Simulation summary

## Sc31CrAg32 in Im-3m, cubic
r2SCAN meta-GGA results
calculated VBM–CBM gap: 0.00 eV

## praseodymium indate (PrInO3) in P63cm, hexagonal
HSE06 hybrid DFT results
remark: 4f levels left out
calculated VBM–CBM gap: 3.56 eV